Calculated properties

| crystal | case | theory | remark | result |
|---|---|---|---|---|
| CrO(NH2)2⁺ + O + 2e⁻ channel in electron ionization of gaseous CrO2(NH2)2 | - | PBE0-D3(BJ)//ωB97X-D3(BJ) | not checked against measurements; the double hybrid and the other functionals disagree; a structure keeps a stray imaginary mode | thermochemical threshold E_th(0 K) 12.48 eV |
| monoclinic (P21/c) ZrO2 with La on 12.5% of the cation sites, Si on 6.25% of the cation sites and compensating vacancies on 3.12% of the O sites | stress-free, one quasi-random Zr26La4Si2O62 cell | r2SCAN+rVV10 | - | average AIM (Bader) charge of La 2.15 e; average AIM (Bader) charge of Zr 2.67 e; average AIM (Bader) charge of Si 3.30 e; average AIM (Bader) charge of O -1.37 e |
| the gas-phase ion-pair formation e⁻ + LaI2(OH) → LaI(OH)⁺ + I⁻ + e⁻ | - | CCSD(T)//ωB97X-D3(BJ) | not checked against measurements | thermochemical threshold E_th(0 K) 6.42 eV |
| SnH(NH3)⁺ + H + 2e⁻ channel in electron ionization of gaseous SnH2(NH3) | - | r2SCAN-D4//ωB97X-D3(BJ) | not checked against measurements | thermochemical threshold E_th(0 K) 8.92 eV |
| reaction AlH(N(CH3)2)2* → AlH(N(CH3)2)* + N(CH3)2* on Al/Sc-terminated Al3Sc(111) | - | optB88-vdW//rev-vdW-DF2 | the same calculation in rev-vdW-DF2 missed its lab check | E_TS − E_IS, with the adsorbed reactant as initial state 0.78 eV; apparent activation energy relative to the gas-phase reactant -1.39 eV |
| the gas-phase dissociation InMeI2⁻ → InI2⁻ + CH3 | - | ωB97M-V//ωB97X-D3(BJ) | not checked against measurements | ΔE_diss(0 K) 1.01 eV |
| second transition state in the aqueous cleavage of the Ge-N bond of Ge(OH)3-NHGe(OH)3 (a cluster model of the oxidised surface of a nitride of Ge) by H3PO4 | 3 further explicit waters, etchant at 1 mol/L, associative path; at this point: Ge-N breaks | B3LYP-D4/C-PCM | - | Ge–N(leaving group) distance 2.835 Å; magnitude of the imaginary vibrational frequency 61 1/cm |
| α-quartz SiO2(0001) with 9.7 geminal silanols per nm², then modified (added HCl: 4.2 per nm²) | recoil ejection of H3O from the surface, kick along the outward normal to the group H3O as a whole, which has no covalent bonds to the surface and whose O is outermost, 1.44 nm² cell at 0 K | r2SCAN | on a coarse k-mesh that may miss the band edges | computed slab band gap before the recoil 5.86 eV |
| tetragonal (P42/nmc) phase of HfO2 doped with Dy on 12.5% of cation sites, with 3.12% of the O sites vacant for charge compensation | stress-free, one quasi-random Hf28Dy4O62 cell | r2SCAN+rVV10 | the tetragonal cell is distorted, and is tetragonal only on average | theoretical density 10.300 g cm⁻³ |
| RP Sr4Ti3O10 | (001) film at +1% biaxial strain, space group Cmce, the ideal Ruddlesden-Popper cell's axes a ≤ b, single domain at 0 K and fixed strain | LDA | the same calculation in r2SCAN+rVV10 missed its lab check; functionals disagree on whether it's polar; one mode may be slightly unstable | lowest eigenvalue of ε(0) 32.6; middle principal value of the diagonalised static permittivity tensor 740; lower bound on the highest principal static permittivity 6000 |
| polar orthorhombic (Pca21) ZrO2 with Ca on 3.12% of the cation sites and Mo on 3.12% of the cation sites | stress-free, one quasi-random Zr30CaMoO64 cell | LDA | not checked against measurements | B_VRH 212 GPa; Hill shear modulus, G_H 105 GPa |
| elementary step SiCl3I* + * → SiCl2I* + Cl* on Mo3Si(110) with Si termination | - | RPBE//rev-vdW-DF2 | not checked against measurements; an adsorbed state has a lower form, perhaps behind a barrier | surface reaction energy ΔE, each adsorbate in its own cell -0.98 eV |
| amorphous In-Ga-Zn oxide (In:Ga:Zn = 1:1:4) | O atom (bonded to 2 Ga and 1 Zn; to 1 Ga and 2 Zn without the defect; 2.17 Å from the defect) at an O vacancy holding two H (charge 0; as two H on metals; the missing O was bonded to 2 Ga and 1 Zn; nearest metals Zn at 1.9 Å, Ga at 1.9 Å, Ga at 2.1 Å, Ga at 3.0 Å and Ga at 3.1 Å) | HSE06 on r2SCAN geometries | such values missed their lab check; a learned potential made the glass; includes a lasting rearrangement of the glass | ¹⁷O C_Q 4.87 MHz |
| wurtzite-structure AlN with 25% of its cation sites occupied by Gd | stress-free, one quasi-random Al36Gd12N48 cell | r2SCAN+rVV10 | - | V/N_cation 24.17 Å3; ratio of lattice constants c/a 1.572; ⟨u⟩ 0.3877 |
| Cu2O(100) with a bridging OH density of 5.6 nm⁻², as a model of the native oxide on Cu | reaction O-H* + Ru(chd)(CO)3 → O-Ru(CO)3(chd·H)* (Ru(chd)(CO)3 = tricarbonyl(1,3-cyclohexadiene)ruthenium), 1.43 nm² cell | HSE06-D3(BJ)//r2SCAN+rVV10 | r2SCAN+rVV10 missed its lab check on barriers; a lower path may exist | activation barrier from the adsorbed state 1.82 eV; ΔE‡ relative to the separated reactants 0.95 eV |
| amorphous oxide with a metal composition of In:Ga:Zn = 1:4:1 | In atom (neighbours O at 2.07, 2.09, 2.12, 2.19 and 2.20 Å; nearest metal Ga at 3.00 Å; 4.5 Å from the defect) at an O vacancy (charge +1; the missing O was bonded to 3 Ga; nearest metals Ga at 1.7 Å, Ga at 2.1 Å, Ga at 2.4 Å, Ga at 3.4 Å and In at 3.6 Å) | HSE06 on r2SCAN geometries | a learned potential made the glass; this form is never the stable one in HSE06 | s-channel spin population in the atom's projector augmented-wave sphere 0.002 electrons; atomic p spin population (PAW sphere) 0.001 electrons; on-site d spin population (PAW sphere) 0.001 electrons |